{"compound": "Cs2HfCl4Br2", "space_group": "C2/m", "system": "(100) surface, 6.4 Å film", "method": "r²SCAN", "surface energy [J/m²]": 0.1}